Computed values

Formula; System; Method; Remark; Solute segregation energy to the lowest-energy site from a substitutional site in bulk Si (negative if bound) [eV]
As substituting for Si at the Σ5 (310)[001] symmetric tilt grain boundary in diamond-cubic Si; in charge state 0, with 0.94 nm² of boundary area per solute atom; r²SCAN; "not checked against measurements; a carrier is delocalized, so it depends on the cell's size"; -0.14